r2SCAN run on Li₆NiZn₂Ge₃ (Imm2, No. 44) finished: mean atomic volume = 13 Å³ per atom
r2SCAN, harmonic run on CaMg₂Ag (Cmcm, No. 63) finished: lowest Γ-point optical phonon frequency (r2SCAN, negative if imaginary) = 67 cm^-1, r2SCAN wavenumber of the highest optical mode at Γ excluding the non-analytical term = 234 cm^-1, lowest cell-doubling phonon frequency (r2SCAN, negative if imaginary) = 43 cm^-1, r2SCAN most negative phonon frequency (0 if no imaginary modes) = 0 cm^-1, maximum phonon frequency (r2SCAN) = 239 cm^-1, mean phonon wavenumber at the r²SCAN level = 148 cm^-1